{"compound": "H interstitial defect in amorphous InGaZnO4, cooling rate = 270 K/ps", "method": "HISS", "remark": "a learned potential made the glass; not checked against measurements; some of its traps are shallow in r2SCAN, and may ionise in a larger cell", "site-to-site spread (1σ) in the energy of an OH group next to two trapped electrons, referenced to the hydride, for charge state -1 [eV]": 0.49}
{"compound": "amorphous SiO2 with 4.1 OH per nm², carrying the product of O-H* + RuCp2 → O-Ru(C5H5)* + CpH", "system": "H2 adsorbed, 1.45 nm² periodic slab model", "method": "transition-state theory on rev-vdW-DF2//r²SCAN+rVV10", "remark": "not checked against measurements; one patch of a glass that a learned potential made; the precursor's own reaction is doubtful; the slab has a lower form", "log10 of the molecular desorption rate constant in s⁻¹ at 150 °C": 12.6}